## GeSi9C4 (Cm), +0.5% equibiaxial strain in (100)
PET-MAD-S 1.6 (machine-learned potential) results
volume: 14.1 Å³/atom